* (001)-oriented Ta₂B surface (space group #60), 5.6 Å slab: PBEsol work function Φ 4.33 eV